compound & symmetry & method & computed bandgap energy [eV] & observed \\
\hline
cristobalite-type AlPO4 & I-4, #82 & PBE0@PBE & 8.2 & AlPO4 (phase not stated): optical gap = 8.1 eV \\
orthorhombic Bi2Se3 & - & LAK & 1.4 & Bi2Se3 (phase not stated): band gap = 0.3 eV (bulk, approximate) \\